Formula	System	Functional	Result
CaTi2O4-type magnesium aluminate	substitutional antimony on the magnesium site, 1 in 10	DD-r2SCANH	computed electronic gap between occupied and empty levels 3.570 eV; total spin moment ms of the cell 1 Bohr magnetons; maximum spin magnetic moment on a single atom 0.213 Bohr magnetons
Bi5Sb7	(010) film, about 13 Å thick ({11-20} on the underlying hexagonal axes), with P for the outermost Sb	r²SCAN	computed min. direct gap 0.398 eV